Simulation summary

| Compound | Symmetry | Case | Theory | Volume [Å³/atom] |
|---|---|---|---|---|
| CuPb₂Bi₂ | P4/mnc | spin polarisation off | r2SCAN meta-GGA | 28 |